Computed values

In₂Ga₃As₃S₃ (Pmm2)
functional: r2SCAN meta-GGA
ΔEf: -0.6 eV per atom

Sr₃Pd₂ (R3̄)
functional: r²SCAN+rVV10
ΔEf: -0.5 eV per atom

potassium strontium orthovanadate (KSrVO₄) (Pnma)
functional: r2SCAN meta-GGA
ΔEf: -2.9 eV per atom

Ho₃VO₆ (R3̄)
functional: r2SCAN meta-GGA
ΔEf: -3.6 eV per atom

Mg₃₀CdZnO₃₂ (P4/mmm)
functional: r2SCAN meta-GGA
ΔEf: -2.9 eV per atom

LaNi₃In₆ (Pmmn)
functional: r2SCAN meta-GGA
ΔEf: -0.4 eV per atom

ordered Mg₀.₅Hg₀.₅SnAs₂ (I4̄)
functional: r2SCAN meta-GGA
ΔEf: -0.2 eV per atom

silver tetrabromoaluminate (AgAlBr₄) (P4̄2c)
functional: HSE06 hybrid DFT
ΔEf: -1.1 eV per atom